When tetragonal InTlSe2 [I4/mcm] is calculated with rev-vdW-DF2, the formation energy from the elements is -0.53 eV per atom.
When a 2D form of Al2SeS [P63mc] (1L) is calculated with PBE+D3(BJ), the mean distance to the closest neighbouring atom is 2.384 angstrom, the thickness between the outermost atoms is 4.819 angstrom and the lattice constant a is 3.638 angstrom.
We ran DFT (r2SCAN) on LaMg7 [P4/mmm] (biaxially strained by +2% in the (001) plane) and found that its electronic density of states near the Fermi level (within about 0.4 eV) is 0.478 states/eV per atom.
We ran DFT (PBE) on cobalt on the nickel site (site 2 of 2) in Ni2Fe3 [P4/mmm] (25% Co doping) and found that its lattice constant a is 2.503 angstrom, its lattice constant c is 18.24 angstrom, its mean distance between the dopant and its 12 nearest neighbours is 2.516 angstrom and its relative change in volume per atom is 0.125 %.
When a (11-20)-oriented surface of Ge3SSeTe [P3m1] (5.9 Å thick film) is calculated with DFT (PBEsol), the electron affinity χ is 4.19 eV.
When a (10-10) slab of Fe2Cr (thickness ≈ 10 Å, indexed as {211} in the underlying cubic cell) is calculated with DFT (PBEsol), the net spin moment is 1.30 Bohr magnetons per atom.
We ran DFT (PBEsol) on NiCu4Al5 [C2/m] and found that its electronic density of states near the Fermi level (within about 0.4 eV) is 0.245 states/eV per atom and its alloy formation enthalpy from the C2/m parent compounds AlCu and AlNi is -6.814 meV/atom.
When Sn3S2Se4 [Cm] is calculated with SevenNet-l3i5+D3(BJ) (machine-learned potential), the formation energy from the elements is -0.42 eV per atom.
When germanium on the boron site (site 3 of 3) in AlBP2 [P3m1] (substitution level 1/9) is calculated with hybrid DFT (HSE06), the calculated largest spacing between adjacent energy levels near the Fermi level is 0.371 eV and the calculated energy separation between the highest filled and lowest empty states is 0.000 eV.
When a (100)-oriented surface of SnGeO4 [I-4m2] (3.9 Å thick film) is calculated with CHGNet 0.3.0 (machine-learned potential), the surface energy per unit area is 0.45 J m⁻².
We ran DFT (PBE) on Al3As2Sb [Imm2] and found that its volume per atom is 25.6 Å^3/atom.
When the (110) surface of zinc-blende CdS [F-43m] (4.2 Å film) is calculated with HSE06@PBE, the ionization potential is 6.66 eV. In the lab, CdS (phase not stated) shows an ionisation energy of 6.7 eV (single crystal, (110) face, 1x1 surface).